HfTiRu$_{2}$ [Fm$\bar{3}$m] by r2SCAN → bulk modulus 217 GPa
Fe$_{2}$Co$_{3}$Ge [P$\bar{3}$m1], (10$\bar{1}$4) surface by RPBE → adsorption energy of COOH by RPBE -0.75 eV, adsorption energy of HCOO by RPBE -1.29 eV, adsorption energy of COOH less that of HCOO by RPBE 0.537 eV
ZnIrB$_{4}$C$_{16}$N$_{16}$ [C2/m], (112) surface by r²SCAN+rVV10 → surface energy 0.2 J/m2
Lu$_{2}$ZrO$_{5}$ [Pnma] by r2SCAN → volume 13 Å³/atom
ScGe2 [Cmcm], (111) surface by r2SCAN → surface energy 0.9 J/m2
TlSr$_{2}$La$_{2}$Ni$_{2}$O$_{9}$ [Fmm2] by r2SCAN → largest atomic moment 1.25 μB, magnetisation 0.00 T, size of the spin polarisation at Fermi level 0.00 %, lead of parallel spins over the best other order -7 meV per magnetic atom
BaGa$_{4}$ [I4/mmm] by r²SCAN+rVV10 → net magnetic moment 0.0 μB/atom
ZrCr$_{5}$P$_{3}$ [P2$_{1}$/m], (100) surface by r2SCAN → surface energy 1.6 J/m2
Mn$_{13}$Ge$_{2}$ [P$\bar{1}$] by r²SCAN+rVV10 → shear modulus 40 GPa, Young's modulus 103 GPa
GdLuI$_{6}$ [R3] by r²SCAN+rVV10 → shear modulus 8 GPa, Young's modulus 19 GPa
cubic monostrontium ruthenate, neutral O vacancy, oxygen-rich environment by r2SCAN → formation energy 3.2 eV
Cu$_{73}$Si$_{23}$ [P$\bar{6}$m2], non-spin-polarized by r2SCAN → volume 12 Å³/atom
Sr3Al2O6 [P21/c], (10-1) surface by band alignment in G0W0 (on r²SCAN's bands) → ionisation energy by G0W0 at the most stable face 6.90 eV, electron affinity by G0W0 1.23 eV
BaMgPb11 [C2/m] by r²SCAN+rVV10 → bulk modulus 42 GPa
D022 tantalum trialuminide [I4/mmm], (101) surface by r2SCAN → surface energy 2.0 J/m2
Ba$_{3}$GeO$_{5}$ [I4/mcm] by r2SCAN → electronic permittivity by r2SCAN 3.68